At the DFT-HSE06 level, rhombohedral Ca2PtAu3 in R-3m, rhombohedral shows a volume of 20.6 A^3/atom.